DFT results

monoclinic AgIrS2 (#11) by hybrid DFT (HSE06) => calculated least direct gap 2.11 eV